Computed values

We ran r²SCAN on cesium lutetium titanium oxide (CsLuTi2O6) (space group No. 38) (at 1.5 gigapascals) and found that its maximum distance from Cs to its first-shell neighbors is 3.077 Å and its relative volume variation is -1.674 %. We ran PBEsol on CCsNS (space group No. 62) ((001) plane strained biaxially by +1%) and found that its maximum distance from Cs to its first-shell neighbors is 3.378 Å and its strain along the (001) plane normal is -0.633 %. We ran PBE on AsCsH2O4 (space group No. 11) (-0.5% axial strain in the [100] direction) and found that its maximum distance from Cs to its first-shell neighbors is 3.765 Å and its average lateral strain is 0.102 %. When Br2Cs4FH (space group No. 65) ((010) plane strained biaxially by -2.4%) is calculated with PBE, the maximum distance from Cs to its first-shell neighbors is 3.048 Å and the strain along the (010) plane normal is 2.073 %. When CsSnBr2I (space group Amm2) (-2% uniaxial strain along [001]) is calculated with PBEsol, the maximum distance from Cs to its first-shell neighbors is 4.225 Å and the average lateral strain is 0.676 %. When cesium cadmium zinc oxide (Cs2CdZnO3) (space group No. 7) ((100) plane strained biaxially by +1%) is calculated with PBEsol, the maximum distance from Cs to its first-shell neighbors is 3.094 Å and the strain along the (100) plane normal is -0.897 %. When CsInOS (space group No. 25) (at 1.5 gigapascals) is calculated with PBE, the maximum distance from Cs to its first-shell neighbors is 2.826 Å and the relative volume variation is -3.613 %. When Br3Cs2I3Pb2 (space group No. 47) (at 2 gigapascals) is calculated with PBEsol, the maximum distance from Cs to its first-shell neighbors is 4.326 Å and the relative volume variation is -8.209 %.